{"compound": "Hf2Ge", "space_group": "I4/mcm", "method": "DFT (r2SCAN)", "formation enthalpy [eV/atom]": -0.72}
{"compound": "orthorhombic strontium zinc tin selenide SrZnSnSe₄", "space_group": "I222", "system": "start: r²SCAN", "method": "GW (G0W0 from r2SCAN)", "calculated band gap [eV]": 2.91, "measured": "SrZnSnSe4 (orthorhombic): band gap = 2.14 eV"}
{"compound": "orthorhombic La₂NBr₂F", "space_group": "Ibam", "method": "DFT (r2SCAN)", "mass per unit volume [g/cc]": 5.84, "signed distance to the hull of all other phases (positive above) [meV per atom]": -60, "cohesive energy per atom [eV/atom]": 5.45}
{"compound": "Sc2NiGa", "space_group": "Fm-3m", "method": "DFT (r2SCAN)", "mass per unit volume [g/cc]": 5.26, "signed distance to the hull of all other phases (positive above) [meV per atom]": 52, "cohesive energy per atom [eV/atom]": 4.44, "total DOS at the Fermi energy [per eV per atom]": 0.57}
{"compound": "Sm2Zr3F16", "space_group": "P422", "method": "DFT (r2SCAN)", "remark": "without LO-TO splitting", "highest optical phonon frequency at Γ [cm^-1]": 617}
{"compound": "trigonal Pt-Ga-Al compound Pt₂GaAl₂", "space_group": "P3̄m1", "system": "wavelength: 633, thickness: 10", "method": "PBE, for the best-conducting or the mean polarisation", "lowest plasmon resonance energy (max-conductivity or avg. polarization) [eV]": 17.43}
{"compound": "orthorhombic Rb-Ca-Bi compound RbCaBi", "space_group": "Pnma", "system": "temperature: 300", "method": "Boltzmann equation in PET-MAD (on a structure that the potential relaxed and DFT didn't)", "thermal-conductivity-weighted median phonon mean free path at 300 K from the BTE with a machine-learning interatomic potential [nm]": 19.4}
{"compound": "rhombohedral Pb₄B₅P₅O₂₄", "space_group": "R3", "method": "DFT (r2SCAN)", "magnetic moment [μB/atom]": 0.00}